First-principles data

At the HSE06 on r2SCAN geometries level, the I_2 stacking fault on (0001) in GaN (P6_3mc, hexagonal) (remark: the same calculation in r2SCAN missed its lab check) shows a fault energy of 70.9 mJ/m².